Calculated properties

rev-vdW-DF2 predicts that Si3H8 on the Si-terminated (111) surface of CoSi2 (remark: this method missed its lab check; an adsorbed state has a lower form, perhaps behind a barrier) has an E_ads (negative if bound) of -0.52 eV and a formation energy referenced to gas-phase SiH4 and H2 of -0.36 eV.